| Crystal | Space group | Theory | Result |
|---|---|---|---|
| PtMnAsO6 | #163 | r2SCAN+rVV10 | volume per atom 10.1 Å^3/atom |
| PbCaO3 | #62 | r²SCAN | mass per unit volume 7.17 g/cm³; signed distance to the hull of all other phases (positive above) 17 meV per atom; cohesive energy 4.63 eV per atom |
| Sn8WO12(SO4)7 | C2 | r2SCANh | theoretical band gap with SOC 4.68 eV; mass per unit volume 4.40 g/cm³; signed distance to the hull of all other phases (positive above) 44 meV per atom |
| (01-12)-oriented Er2TeS surface | #160 | RPBE | RPBE-calculated hydrogen adsorption energy ΔE_H* -0.80 eV |